First-principles data

- intermediate in the aqueous cleavage of the W-O bond of WO2(OH)-OWO2OH (a cluster model of WO3) by HO2⁻ (keeping its O-O bond), 3 further explicit waters, etchant at 1 mol/L, a path on which the metal first binds the new group; at this point: with the bond whole and a new group other than water on the metal: ωB97M-V/SMD//B3LYP-D4 Wiberg bond index of the W–O bond to the leaving group 0.71, IAO-derived charge of the tungsten center 2.06 e, IAO partial charge of the leaving oxygen atom -0.84 e